Simulation summary

[ωB97X-D3(BJ)] the transition state of the gas-phase ligand exchange SiH2(CH3)2 + SiH4 → SiH3CH3 + SiH3CH3, singlet path: r_Si–C (forming bond) = 2.11 Å, Si–C Mayer bond order (forming bond) = 0.60
[ωB97X-D3(BJ)] an intermediate of the gas-phase ligand exchange Pt(CH2CHCH2)2 + SiCl(CH3)3 → Pt(CH2CHCH2)Cl + Si(CH2CHCH2)(CH3)3, singlet, whose only reacting bonds are the old Pt-C and the new Pt-Cl: distance between the Si and C atoms that become bonded in the reaction = 3.01 Å, silicon-carbon bond order from Mayer analysis for the bond that the reaction forms = 0.13
[ωB97X-D3(BJ)] gas-phase proton-transfer reaction SiH2(CH3)2 + H2 → SiH3CH3 + CH4: reacting Si-C bond length in reactant 1 = 1.87 Å, Mayer bond order in reactant 1 of the Si–C bond involved in the reaction = 1.10, Hirshfeld partial charge on the Si atom of the first reactant = 0.34 e, length of the H-H bond of the second reactant that undergoes reaction = 0.76 Å, Mayer bond order (MBO) of the second reactant's reacting H–H bond = 1.00
[B3LYP-D4/C-PCM] the first transition state in the aqueous cleavage of the Si-C bond of Si(OH)2F-CH2SiH3 (a cluster model of SiC or SiCO) by OH⁻ with N(CH3)4⁺, 3 further explicit waters, etchant at 1 mol/L, its parts already together, associative path; at this point: Si-O forms: Si(central)–C(leaving) bond length = 1.859 Å, imaginary frequency (absolute value) = 92 1/cm, length of the partially formed Si-O bond = 2.570 Å, angle between the forming bond and the leaving-group bond = 82 °
[ωB97X-V] transition state of the gas-phase ligand exchange Ni(CH2CHCH2)2 + SiH3N(CH3)2 → Ni(CH2CHCH2)(N(CH3)2) + SiH3CH2CHCH2, step 2 of 2 on the singlet surface: distance between the Si and C atoms that become bonded in the reaction = 1.89 Å, silicon-carbon bond order from Mayer analysis for the bond that the reaction forms = 1.03
[ωB97X-D3(BJ)] transition state of the gas-phase ligand exchange SiH2(CH3)(N(CH3)2) + BH3 → SiH3N(CH3)2 + BH2CH3, on the singlet potential energy surface: length of the breaking Si–C bond = 1.98 Å, breaking-bond Si-C MBO = 0.74, length of the breaking B–H bond = 1.22 Å, breaking-bond B-H MBO = 0.73, r_Si–H (forming bond) = 1.98 Å, Si–H Mayer bond order (forming bond) = 0.22